DFT results

r²SCAN run on LiCs3Si4 [P63mc, no. 186] finished: ρ = 2.74 g cm⁻³, E_compound − E_competing phases = 241 meV per atom, cohesive energy of the solid = 2.74 eV per atom
learned potential, on a structure that it relaxed and DFT didn't run on Ga3Ir2Rh2Mn(110) surface [F-43m, no. 216], slab: large finished: O adsorption energy from a machine-learned potential (geometry optimized with that potential, not DFT) = 0.40 eV
r2SCAN+rVV10 run on Mg4In5 [Cmmm], (170) surface finished: surface energy per unit area = 0.68 J/m²
r²SCAN run on In7Pd16Th6(110) surface [Fm-3m, no. 225] finished: surface energy per unit area = 1.14 J/m²